Computed values

FeIBr5 in C2/c was studied in r²SCAN+U+rVV10, where its layer thickness between outermost nuclei equals 3.29 Å, its layer spacing in the crystal equals 5.08 Å and its shortest contact between layers equals 3.68 Å.
Within r²SCAN+rVV10, HfNbSe4 in C2/m, no. 12 is found to have a layer thickness between outermost nuclei of 3.22 Å, a layer strain when freed of 0.0 %, a layer spacing in the crystal of 6.22 Å and a shortest contact between layers of 3.64 Å.
PtRhSe4 in P2/m, no. 10 was studied in r²SCAN+rVV10, where its layer thickness between outermost nuclei equals 2.75 Å, its layer spacing in the crystal equals 5.02 Å and its shortest contact between layers equals 3.23 Å.
SbP5 in Cm, no. 8 was studied in r²SCAN+rVV10, where its layer thickness between outermost nuclei equals 2.79 Å, its layer spacing in the crystal equals 5.51 Å and its shortest contact between layers equals 3.44 Å.
MgPSeS2 in C2/m, no. 12 was studied in r²SCAN+rVV10, where its layer thickness between outermost nuclei equals 3.53 Å, its layer strain when freed equals 0.0 %, its layer spacing in the crystal equals 6.71 Å and its shortest contact between layers equals 3.85 Å.
Within r²SCAN+rVV10, AsSeS in C2/m, no. 12 is found to have a layer thickness between outermost nuclei of 2.63 Å, a layer spacing in the crystal of 5.31 Å and a shortest contact between layers of 3.24 Å.
HgAsP in Cm was studied in r²SCAN+rVV10, where its layer thickness between outermost nuclei equals 1.52 Å, its layer spacing in the crystal equals 3.53 Å and its shortest contact between layers equals 3.32 Å.
Na2(NH3)2B12H12 in P-3m1, no. 164 was studied in r²SCAN+rVV10, where its layer thickness between outermost nuclei equals 8.19 Å, its layer strain when freed equals 1.4 %, its layer spacing in the crystal equals 7.07 Å and its shortest contact between layers equals 2.30 Å.
Within r²SCAN+rVV10, CaThBr6 in Pmma, no. 51 is found to have a layer thickness between outermost nuclei of 10.03 Å, a layer spacing in the crystal of 12.13 Å and a shortest contact between layers of 3.83 Å.
GdBr2Cl in C2/m, no. 12 was studied in r²SCAN+rVV10, where its layer thickness between outermost nuclei equals 3.23 Å, its layer spacing in the crystal equals 6.28 Å and its shortest contact between layers equals 3.87 Å.
HfTeSe4 in P2/m was studied in r²SCAN+rVV10, where its layer thickness between outermost nuclei equals 3.19 Å, its layer strain when freed equals 0.0 %, its layer spacing in the crystal equals 6.17 Å and its shortest contact between layers equals 3.72 Å.
TiMoBi in Cmcm, no. 63 was studied in r²SCAN+rVV10, where its layer thickness between outermost nuclei equals 7.88 Å, its layer spacing in the crystal equals 11.60 Å and its shortest contact between layers equals 3.91 Å.
Ge2P2S6 in Pc, no. 7 was studied in r²SCAN+rVV10, where its layer thickness between outermost nuclei equals 7.40 Å, its layer spacing in the crystal equals 7.44 Å and its shortest contact between layers equals 3.25 Å.
TaWSeS3 in Pm, no. 6 was studied in r²SCAN+rVV10, where its layer thickness between outermost nuclei equals 3.25 Å, its layer strain when freed equals 0.0 %, its layer spacing in the crystal equals 6.21 Å and its shortest contact between layers equals 3.54 Å.
Within r²SCAN+rVV10, CaRhB in P4/nmm, no. 129 is found to have a layer thickness between outermost nuclei of 4.60 Å, a layer strain when freed of -0.6 %, a layer spacing in the crystal of 7.95 Å and a shortest contact between layers of 4.20 Å.
Within r²SCAN+rVV10, CuS2Br in P21/c, no. 14 is found to have a layer thickness between outermost nuclei of 3.17 Å, a layer spacing in the crystal of 5.22 Å and a shortest contact between layers of 3.68 Å.
Within r²SCAN+rVV10, La4Se3 in R-3m is found to have a layer thickness between outermost nuclei of 10.65 Å, a layer strain when freed of -0.3 %, a layer spacing in the crystal of 14.04 Å and a shortest contact between layers of 4.08 Å.
Within r²SCAN+rVV10, Ta3VSe8 in R-3m, no. 166 is found to have a layer thickness between outermost nuclei of 3.25 Å, a layer strain when freed of 0.0 %, a layer spacing in the crystal of 6.38 Å and a shortest contact between layers of 3.75 Å.
CrHfSe4 in P2/m was studied in r²SCAN+rVV10, where its layer thickness between outermost nuclei equals 3.20 Å, its layer spacing in the crystal equals 5.98 Å and its shortest contact between layers equals 3.55 Å.
CuMn3Br8 in C2/m, no. 12 was studied in r²SCAN+U+rVV10, where its layer thickness between outermost nuclei equals 3.08 Å, its layer strain when freed equals 0.0 %, its layer spacing in the crystal equals 6.22 Å and its shortest contact between layers equals 3.82 Å.
Within r²SCAN+rVV10, Nb2PdSe4S2 in C2/m, no. 12 is found to have a layer thickness between outermost nuclei of 3.89 Å, a layer spacing in the crystal of 6.16 Å and a shortest contact between layers of 3.48 Å.
CuNiMnTe3 in P21/m, no. 11 was studied in r²SCAN+rVV10, where its layer thickness between outermost nuclei equals 3.83 Å, its layer spacing in the crystal equals 6.72 Å and its shortest contact between layers equals 3.82 Å.
NiTiTe2 in Pmna, no. 53 was studied in r²SCAN+rVV10, where its layer thickness between outermost nuclei equals 4.55 Å, its layer spacing in the crystal equals 7.28 Å and its shortest contact between layers equals 3.96 Å.
Within r²SCAN+rVV10, BaScP in P4/nmm is found to have a layer thickness between outermost nuclei of 6.21 Å, a layer strain when freed of -0.7 %, a layer spacing in the crystal of 10.32 Å and a shortest contact between layers of 4.99 Å.